{"formula": "gaseous YI2(OH)", "case": "name: hydroxodiiodoyttrium", "xc": "ωB97X-D3(BJ)", "stockholder (Hirshfeld) charge on Y [e]": 0.78, "per-atom I Hirshfeld charge [e]": -0.26, "Hirshfeld charge on the OH ligand [e]": -0.27}